Simulation summary

With DFT (r2SCAN), we obtain for BiMgO3F [Amm2] a magnetic moment per atom of 0.00 μB/atom.
With r2SCAN+rVV10, we obtain for rhombohedral KIO3 a magnetic moment per atom of 0.00 μB/atom.
With DFT (PBEsol), we obtain for LaSi [Cmcm] a magnetic moment per atom of 0.00 μB/atom.
Calculations on AgGaTeSe [Cc] with r2SCAN+rVV10 yield a magnetic moment per atom of 0.00 μB/atom.
Calculations on TiTc3 [I4/mmm] with DFT (r2SCAN) yield a magnetic moment per atom of 0.00 μB/atom.
Calculations on CaInSn2 [P4/mmm] with DFT (PBE) yield a magnetic moment per atom of 0.00 μB/atom.
Calculations on Zr4PdZn [Cmmm] with DFT (r2SCAN) yield a magnetic moment per atom of 0.00 μB/atom.
Calculations on Zn2GeSe4 [I-42m] with optB86b-vdW yield a magnetic moment per atom of 0.00 μB/atom.